[PET-MAD-S 1.6 (machine-learned potential)] Sn₂AgAu (P-3m1, no. 164), (10-10) surface, 7.4 Å thick layer: γ_surf = 0.7 J m⁻²
[BLYP] ZnCu₅ (P-3m1, no. 164), (10-10) surface, 8.8 Å thick layer (remark: doubtful: it includes the strain energy of another functional's geometry): γ_surf = 1.1 J m⁻²
[MACE-MPA-0 (machine-learned potential)] NiZnS4 (P21/c), (010) surface, 5.7 Å film: γ_surf = 0.2 J m⁻²
[r²SCAN] osbornite (titanium nitride), (110) surface, 7.4 Å thick layer (remark: doubtful: it includes the strain energy of another functional's geometry): γ_surf = 3.0 J m⁻²